RbUOSe2 (P21/m)
functional: HSE
calculated least direct gap: 2.70 eV

U3F12·H2O (Cm)
functional: r²SCAN+U
formation energy: -3.54 eV/atom

Sr3Pt3Zn (Cmcm)
functional: r²SCAN
width of hyperbolic range: 0.00 eV
mean interband ε2 from 800 to 2500 nm: 28

Ti3TaTe8 (R-3m)
functional: r²SCAN+rVV10
volume: 28.1 Å³/atom